Compound & Case & Method & Remark & Change in the vacuum energy level from the adsorbate-free to the adsorbate-covered surface [eV] \\
\hline
α-cristobalite SiO2(101) with 4.9 single silanols per nm² & adsorbed product of the step O-H* + GaMe3 → O-GaMe2* + CH4, coverage 0.61 per nm² & r2SCAN on r2SCAN+rVV10 geometries & the product may have lower forms & -0.13 \\